DFT results

According to r²SCAN+rVV10, a 6-atom Re cluster on bare monoclinic HfO2(-111) (lowest form found, unreacted with the surface) (remark: this method missed its lab check) has an energy per atom relative to the bulk metal of 2.77 eV and a cluster binding energy per atom with respect to atoms in vacuum (> 0 if bound) of 5.19 eV.
According to r²SCAN+rVV10, Ti_2 on β-Si3N4(10-10) (4.5 NH2 nm⁻² and 4.5 NH nm⁻²) (lowest-energy isomer identified, without surface reaction) (remark: this method missed its lab check; rests on an intact structure that is metastable against reacting with the surface; the flat form isn't level) has an energy per atom relative to the bulk metal of 2.94 eV and a cluster binding energy per atom with respect to atoms in vacuum (> 0 if bound) of 1.94 eV.
According to PBEsol, a 6-atom Ni cluster on bare RuO2(110) (lowest form found, unreacted with the surface) (remark: the same calculation in r2SCAN+rVV10 missed its lab check; rests on an intact structure that is metastable against reacting with the surface; the slab's magnetism may be an artefact) has an energy per atom relative to the bulk metal of 1.05 eV, a cluster binding energy per atom with respect to atoms in vacuum (> 0 if bound) of 4.41 eV, a dissociation energy into adsorbed 4-atom and 2-atom clusters of 0.85 eV and a dissociation energy into adsorbed 3-atom and 3-atom clusters of 1.09 eV.
At the RPBE level, 6-atom Pd cluster on the Ti(0001) surface (lowest-energy isomer identified, without surface reaction) (remark: the same calculation in r2SCAN+rVV10 missed its lab check; the slab's magnetism may be an artefact; this method wrongly makes the bulk metal magnetic) shows an energy per atom relative to the bulk metal of -1.20 eV.
According to r²SCAN+rVV10, Co_3 cluster on the buckled-dimer p(2×2) reconstruction of clean Si0.5Ge0.5(100) (lowest-energy isomer located, incl. any surface reaction) (remark: this method missed its lab check; an atom lies within the surface; it reacts with the surface, and a lower structure may well be missing; the reference is hcp Co, though this method puts fcc lower) has an energy per atom relative to the bulk metal of 0.74 eV.